Computed values

compound  space group  method  volume [Å3/atom]
AlYAg2  Fm-3m  PET-OMat-S (machine-learned potential)  20.0